Computed values

| crystal | system | method | remark | result |
|---|---|---|---|---|
| chlorine-modified silicon (100) (starting surface: clean, p(2×2) asymmetric dimers, amount added: 13.5 atoms/nm²) | recoil ejection of SiCl3 from the surface, kick along the outward normal to the group SiCl3 as a whole, which has 1 Si-Si bond to the surface and whose Si lies 1.88 Å below the highest atom, 1.18 nm² cell at 0 K, one trajectory after a recoil of 3.445 eV, the departing fragment being the kicked atoms with any ligands that hung on them, less any that have broken away | r²SCAN molecular dynamics | may be off, as the trajectory didn't conserve energy well | surface-ward force on the departing fragment at 23.68 fs 1.57 eV/Å; surface-ward force on the departing fragment at 51.5 fs 1.69 eV/Å; surface-ward force on the departing fragment at 83.3 fs 1.78 eV/Å; surface-ward force on the departing fragment at 131 fs 1.79 eV/Å; surface-ward force on the departing fragment at 270.11 fs -0.09 eV/Å; surface-ward force on the departing fragment at 373.45 fs -0.32 eV/Å |
| a-HfO2 carrying 6.7 OH nm⁻², 3.3 nm⁻² of which were then replaced by Cl | recoil ejection of HfCl2 from the surface, HfCl2 (bridging ligands included) given a 19.18 eV kick normal to and out of the surface, 5 Hf-O and 2 Cl-Hf bonds to the surface, Hf lying 3.39 Å below the top atom, 1.19 nm² lateral cell, 0 K, one MD run, desorbing fragment = kicked atoms with retained ligands, minus any fragments that broke loose | r²SCAN molecular dynamics | may be off, as the trajectory didn't conserve energy well; a learned potential made the glass | surface-ward force on the departing fragment at 14.8 fs 8.59 eV/Å; surface-ward force on the departing fragment at 29.8 fs 7.76 eV/Å; surface-ward force on the departing fragment at 46.3 fs 5.02 eV/Å; surface-ward force on the departing fragment at 67.3 fs 1.93 eV/Å; surface-ward force on the departing fragment at 88.3 fs 1.74 eV/Å; surface-ward force on the departing fragment at 112.3 fs 4.69 eV/Å |